Computed values

formula & symmetry & system & method & result \\
\hline
Y(NH3)(BH4)3 & Cmc21 & - & r²SCAN+rVV10 & vertical distance between the top and bottom atoms of a layer 6.46 Å; bulk interlayer spacing 5.78 Å; minimum interatomic separation between neighbouring layers 2.09 Å \\
BaSrCu2Se2F2 & P4mm, no. 99 & lithium at the strontium position & HSE06 & charge-state transition level (1−/0) referenced to the VBM 0.10 eV; charge-state transition level (1−/0) under the CBM 2.43 eV \\